Task: estimate the optPBE-vdW result for tetragonal ordered Sn$_{0.5}$Ge$_{0.5}$O$_{2}$ (I$\bar{4}$).
Answer: strong-absorption onset (α = 10 μm⁻¹) 3.648 eV, reflectance (589 nm) 7.908 %, index of refraction n for 589 nm light 1.782, optical extinction coefficient at a wavelength of 589 nm 0.000, index of refraction n for 193 nm light 1.594 and optical extinction coefficient at a wavelength of 193 nm 0.105

Q: What does RS-DDH give for Bi$_4$Co$_3$IrTi$_4$ (P-43m, #215)?
A: The strong-absorption onset (α = 10 μm⁻¹) is 1.690 eV, the reflectance (589 nm) is 61.19 %, the index of refraction n for 589 nm light is 5.945, the optical extinction coefficient at a wavelength of 589 nm is 3.612, the index of refraction n for 193 nm light is 1.587 and the optical extinction coefficient at a wavelength of 193 nm is 2.212.

Q: What does r²SCAN-L give for tetragonal ordered Si$_{0.5}$Ge$_{0.5}$ (P$\bar{4}$m2)?
A: The strong-absorption onset (α = 10 μm⁻¹) is 2.069 eV, the reflectance (589 nm) is 45.12 %, the index of refraction n for 589 nm light is 5.028, the optical extinction coefficient at a wavelength of 589 nm is 0.560, the index of refraction n for 193 nm light is 0.847 and the optical extinction coefficient at a wavelength of 193 nm is 2.677.

Q: What does HLE16 give for monoclinic AuGaOS (P2$_{1}$/c)?
A: The strong-absorption onset (α = 10 μm⁻¹) is 4.210 eV, the reflectance (589 nm) is 14.48 %, the index of refraction n for 589 nm light is 2.228, the optical extinction coefficient at a wavelength of 589 nm is 0.000, the index of refraction n for 193 nm light is 1.976 and the optical extinction coefficient at a wavelength of 193 nm is 1.443.

Task: estimate the HSE06+D3 result for orthorhombic elemental selenium (Cmcm).
Answer: strong-absorption onset (α = 10 μm⁻¹) 2.011 eV, reflectance (589 nm) 33.38 %, index of refraction n for 589 nm light 3.609, optical extinction coefficient at a wavelength of 589 nm 0.653, index of refraction n for 193 nm light 1.751 and optical extinction coefficient at a wavelength of 193 nm 0.565
As measured, Se (amorphous) has a refractive index of 2.4 (constant over 2-10 um wavelength).

Task: estimate the DSH result for monoclinic Li$_{8}$Se$_{3}$SO$_{16}$ (P2).
Answer: strong-absorption onset (α = 10 μm⁻¹) 9.361 eV, reflectance (589 nm) 4.329 %, index of refraction n for 589 nm light 1.526, optical extinction coefficient at a wavelength of 589 nm 0.000, index of refraction n for 193 nm light 1.614 and optical extinction coefficient at a wavelength of 193 nm 0.000

Q: What does r²SCAN give for orthorhombic BaCu$_{2}$Se$_{2}$ (Pnma) (-1.5% biaxial strain in the (001) plane)?
A: The strong-absorption onset (α = 10 μm⁻¹) is 2.049 eV, the reflectance (589 nm) is 31.66 %, the index of refraction n for 589 nm light is 3.488, the optical extinction coefficient at a wavelength of 589 nm is 0.524, the index of refraction n for 193 nm light is 2.365 and the optical extinction coefficient at a wavelength of 193 nm is 1.773.

Q: What does PBEsol give for orthorhombic copper zinc tin sulphide (Pmn2$_{1}$)?
A: The strong-absorption onset (α = 10 μm⁻¹) is 1.579 eV, the reflectance (589 nm) is 27.69 %, the index of refraction n for 589 nm light is 3.067, the optical extinction coefficient at a wavelength of 589 nm is 0.653, the index of refraction n for 193 nm light is 2.309 and the optical extinction coefficient at a wavelength of 193 nm is 1.935.
When Cu2ZnSnS4 (I-4) is measured, the refractive index is 2.715 (at 400 nm, 300 K, spectroscopic ellipsometry).

Q: What does r²SCAN+rVV10 give for 4H-SnS2 (P63mc) (at 6 GPa)?
A: The strong-absorption onset (α = 10 μm⁻¹) is 2.511 eV, the reflectance (589 nm) is 29.33 %, the index of refraction n for 589 nm light is 3.361, the optical extinction coefficient at a wavelength of 589 nm is 0.056, the index of refraction n for 193 nm light is 2.647 and the optical extinction coefficient at a wavelength of 193 nm is 2.684.
As measured, SnS2 (P-3m1) at ambient pressure has a refractive index of 2.85 (in the basal plane).

Task: estimate the DD-RSH-CAM result for high-pressure clinoenstatite (magnesium metasilicate) (-1% biaxial strain in the (100) plane).
Answer: strong-absorption onset (α = 10 μm⁻¹) 10.42 eV, reflectance (589 nm) 4.599 %, index of refraction n for 589 nm light 1.546, optical extinction coefficient at a wavelength of 589 nm 0.000, index of refraction n for 193 nm light 1.619 and optical extinction coefficient at a wavelength of 193 nm 0.000
Measurements on unstrained MgSiO3 (clinoenstatite) find a refractive index of 1.654 (at 589 nm, single listed index).

Q: What does LAK give for cubic xenon (Im$\bar{3}$m)?
A: The strong-absorption onset (α = 10 μm⁻¹) is 7.133 eV, the reflectance (589 nm) is 3.919 %, the index of refraction n for 589 nm light is 1.494, the optical extinction coefficient at a wavelength of 589 nm is 0.000, the index of refraction n for 193 nm light is 1.799 and the optical extinction coefficient at a wavelength of 193 nm is 0.012.
As measured, Xe (solid, Fm-3m) has a refractive index of 1.485 (at 589 nm, 80 K).

Q: What does r²SCAN give for PbTiAs2O8 (P-3)?
A: The strong-absorption onset (α = 10 μm⁻¹) is 3.498 eV, the reflectance (589 nm) is 14.36 %, the index of refraction n for 589 nm light is 2.220, the optical extinction coefficient at a wavelength of 589 nm is 0.000, the index of refraction n for 193 nm light is 2.356 and the optical extinction coefficient at a wavelength of 193 nm is 1.371.

Task: estimate the LDA result for tetragonal Li$_{2}$TlAsS$_{4}$ (I$\bar{4}$2m) (+1.5% biaxial strain in the (100) plane).
Answer: strong-absorption onset (α = 10 μm⁻¹) 2.446 eV, reflectance (589 nm) 26.94 %, index of refraction n for 589 nm light 3.127, optical extinction coefficient at a wavelength of 589 nm 0.299, index of refraction n for 193 nm light 1.644 and optical extinction coefficient at a wavelength of 193 nm 2.026

Q: What does r²SCAN+rVV10 give for monoclinic Mg$_{2}$Sn$_{3}$ZnO$_{6}$ (Pm)?
A: The strong-absorption onset (α = 10 μm⁻¹) is 2.144 eV, the reflectance (589 nm) is 25.44 %, the index of refraction n for 589 nm light is 2.981, the optical extinction coefficient at a wavelength of 589 nm is 0.381, the index of refraction n for 193 nm light is 1.796 and the optical extinction coefficient at a wavelength of 193 nm is 1.347.

Task: estimate the HISS result for tetragonal InTe (I4/mcm).
Answer: strong-absorption onset (α = 10 μm⁻¹) 2.013 eV, reflectance (589 nm) 39.31 %, index of refraction n for 589 nm light 4.296, optical extinction coefficient at a wavelength of 589 nm 0.518, index of refraction n for 193 nm light 1.168 and optical extinction coefficient at a wavelength of 193 nm 2.234

Task: estimate the rev-vdW-DF2 result for monoclinic CdGe$_{2}$Br$_{6}$ (C2/m).
Answer: strong-absorption onset (α = 10 μm⁻¹) 3.135 eV, reflectance (589 nm) 21.66 %, index of refraction n for 589 nm light 2.741, optical extinction coefficient at a wavelength of 589 nm 0.000, index of refraction n for 193 nm light 0.849 and optical extinction coefficient at a wavelength of 193 nm 1.290

Task: estimate the TPSS result for 2H-silver aluminium oxide (+2.4% biaxial strain in the (11-20) plane).
Answer: strong-absorption onset (α = 10 μm⁻¹) 2.958 eV, reflectance (589 nm) 21.43 %, index of refraction n for 589 nm light 2.724, optical extinction coefficient at a wavelength of 589 nm 0.000, index of refraction n for 193 nm light 0.959 and optical extinction coefficient at a wavelength of 193 nm 0.693

Task: estimate the MGGAC result for monoclinic CaPbAl$_{2}$O$_{5}$ (Cm).
Answer: strong-absorption onset (α = 10 μm⁻¹) 3.257 eV, reflectance (589 nm) 13.84 %, index of refraction n for 589 nm light 2.185, optical extinction coefficient at a wavelength of 589 nm 0.000, index of refraction n for 193 nm light 2.080 and optical extinction coefficient at a wavelength of 193 nm 0.935

Task: estimate the HSE06 result for tetragonal BeCaO$_{2}$ (I$\bar{4}$2d) (+1.5% biaxial strain in the (001) plane).
Answer: strong-absorption onset (α = 10 μm⁻¹) 7.388 eV, reflectance (589 nm) 7.880 %, index of refraction n for 589 nm light 1.780, optical extinction coefficient at a wavelength of 589 nm 0.000, index of refraction n for 193 nm light 2.084 and optical extinction coefficient at a wavelength of 193 nm 0.000

Q: What does HSE06 give for hexagonal RbKNaAs (P6$_{3}$mc) (on the lattice of RbKNaSb)?
A: The strong-absorption onset (α = 10 μm⁻¹) is 1.746 eV, the reflectance (589 nm) is 36.49 %, the index of refraction n for 589 nm light is 3.195, the optical extinction coefficient at a wavelength of 589 nm is 1.589, the index of refraction n for 193 nm light is 0.836 and the optical extinction coefficient at a wavelength of 193 nm is 0.596.

Task: estimate the r²SCAN+rVV10 result for trigonal Sr$_{2}$TeI$_{2}$ (P$\bar{3}$m1).
Answer: strong-absorption onset (α = 10 μm⁻¹) 3.669 eV, reflectance (589 nm) 13.94 %, index of refraction n for 589 nm light 2.192, optical extinction coefficient at a wavelength of 589 nm 0.000, index of refraction n for 193 nm light 2.233 and optical extinction coefficient at a wavelength of 193 nm 1.699

Q: What does HSE06 give for triclinic Li$_{4}$SnSiS$_{6}$ (P1) (+4.5% uniaxial strain along [100], other dimensions held)?
A: The strong-absorption onset (α = 10 μm⁻¹) is 3.769 eV, the reflectance (589 nm) is 13.29 %, the index of refraction n for 589 nm light is 2.148, the optical extinction coefficient at a wavelength of 589 nm is 0.000, the index of refraction n for 193 nm light is 2.594 and the optical extinction coefficient at a wavelength of 193 nm is 1.062.

Q: What does r²SCANh+SOC give for cubic lead(II) zirconate (Pm$\bar{3}$m)?
A: The strong-absorption onset (α = 10 μm⁻¹) is 3.839 eV, the reflectance (589 nm) is 19.23 %, the index of refraction n for 589 nm light is 2.562, the optical extinction coefficient at a wavelength of 589 nm is 0.000, the index of refraction n for 193 nm light is 2.596 and the optical extinction coefficient at a wavelength of 193 nm is 1.634.
Measurements on PbZrO3 (Pbam) find a refractive index of 2.18 (at 589 nm, middle principal value).

Q: What does HSE06 give for orthorhombic lithium aluminum diselenide (Pmm2)?
A: The strong-absorption onset (α = 10 μm⁻¹) is 4.910 eV, the reflectance (589 nm) is 14.48 %, the index of refraction n for 589 nm light is 2.229, the optical extinction coefficient at a wavelength of 589 nm is 0.000, the index of refraction n for 193 nm light is 2.708 and the optical extinction coefficient at a wavelength of 193 nm is 1.438.

Q: What does HSE06 give for cubic Zr$_{4}$Au$_{4}$AlGa$_{3}$ (P$\bar{4}$3m)?
A: The strong-absorption onset (α = 10 μm⁻¹) is 1.264 eV, the reflectance (589 nm) is 46.01 %, the index of refraction n for 589 nm light is 4.870, the optical extinction coefficient at a wavelength of 589 nm is 1.275 and the optical extinction coefficient at a wavelength of 193 nm is 1.992.

Q: What does r²SCAN give for chalcopyrite AgInSe2 (I-42d) (+2.4% uniaxial strain along [001])?
A: The strong-absorption onset (α = 10 μm⁻¹) is 1.949 eV, the reflectance (589 nm) is 27.55 %, the index of refraction n for 589 nm light is 3.084, the optical extinction coefficient at a wavelength of 589 nm is 0.589, the index of refraction n for 193 nm light is 2.077 and the optical extinction coefficient at a wavelength of 193 nm is 2.049.
In experiments on unstrained AgInSe2 (chalcopyrite, I-42d), the refractive index is 2.62 (at 10600 nm).

Task: estimate the r²SCAN result for AgGaO2 (Pna21) (-1% biaxial strain in the (100) plane).
Answer: strong-absorption onset (α = 10 μm⁻¹) 3.313 eV, reflectance (589 nm) 12.98 %, index of refraction n for 589 nm light 2.090, optical extinction coefficient at a wavelength of 589 nm 0.243, index of refraction n for 193 nm light 1.975 and optical extinction coefficient at a wavelength of 193 nm 0.688

Task: estimate the HSE06+D3 result for NaHTe (P4/nmm).
Answer: strong-absorption onset (α = 10 μm⁻¹) 4.454 eV, reflectance (589 nm) 11.15 %, index of refraction n for 589 nm light 2.003, optical extinction coefficient at a wavelength of 589 nm 0.000, index of refraction n for 193 nm light 2.460 and optical extinction coefficient at a wavelength of 193 nm 2.239

Q: What does r²SCAN+D4 give for orthorhombic B$_{6}$NP$_{5}$ (Pmm2) (+3% biaxial strain in the (001) plane, other dimensions held)?
A: The strong-absorption onset (α = 10 μm⁻¹) is 3.683 eV, the reflectance (589 nm) is 26.66 %, the index of refraction n for 589 nm light is 3.134, the optical extinction coefficient at a wavelength of 589 nm is 0.050, the index of refraction n for 193 nm light is 3.699 and the optical extinction coefficient at a wavelength of 193 nm is 3.137.

Q: What does LDA give for SbSeBr (P3m1)?
A: The strong-absorption onset (α = 10 μm⁻¹) is 1.838 eV, the reflectance (589 nm) is 39.87 %, the index of refraction n for 589 nm light is 4.309, the optical extinction coefficient at a wavelength of 589 nm is 0.690, the index of refraction n for 193 nm light is 0.807 and the optical extinction coefficient at a wavelength of 193 nm is 1.725.

Q: What does SOGGA give for monoclinic Ba$_{2}$GeS$_{3}$ (C2/c) (on the lattice of Sr2GeS3)?
A: The strong-absorption onset (α = 10 μm⁻¹) is 2.260 eV, the reflectance (589 nm) is 31.83 %, the index of refraction n for 589 nm light is 3.582, the optical extinction coefficient at a wavelength of 589 nm is 0.153, the index of refraction n for 193 nm light is 1.940 and the optical extinction coefficient at a wavelength of 193 nm is 1.536.

Task: estimate the sX-LDA result for triclinic BaSc$_{2}$Te$_{4}$O$_{12}$ (P$\bar{1}$).
Answer: strong-absorption onset (α = 10 μm⁻¹) 4.765 eV, reflectance (589 nm) 10.72 %, index of refraction n for 589 nm light 1.973, optical extinction coefficient at a wavelength of 589 nm 0.000, index of refraction n for 193 nm light 2.356 and optical extinction coefficient at a wavelength of 193 nm 0.864